DFT results

Cu2BaP4 (space group I4/mmm, no. 139)
functional: DFT (PBEsol)
ΔHf: -0.49 eV per atom

HfLa2O5 (space group C2/c, no. 15)
functional: r2SCAN+D3(BJ)-ATM
remark: doubtful: it includes the strain energy of another functional's geometry
ΔHf: -3.78 eV per atom

Al2TiInSb4 (space group I-4, no. 82)
functional: r2SCAN meta-GGA
remark: doubtful: the run may have ended in a false, metastable or unconverged electronic or spin state
ΔHf: -0.15 eV per atom

Pt5Ag3 (space group Amm2, no. 38)
functional: DFT-LDA
remark: doubtful: it includes the strain energy of another functional's geometry
ΔHf: 0.08 eV per atom

PtMo2Ti2 (space group I4/mmm, no. 139)
functional: DFT-LDA
remark: doubtful: it includes the strain energy of another functional's geometry
ΔHf: -0.52 eV per atom

Pb3As4 (space group P-43m, no. 215)
functional: HSE06 hybrid DFT
remark: doubtful: it includes the strain energy of another functional's geometry
ΔHf: 0.19 eV per atom

Mo2W (space group Fd-3m, no. 227)
functional: SevenNet-l3i5 (machine-learned potential)
ΔHf: 0.22 eV per atom

Al3InAsSb3 (space group Cm, no. 8)
functional: r2SCAN meta-GGA
ΔHf: -0.31 eV per atom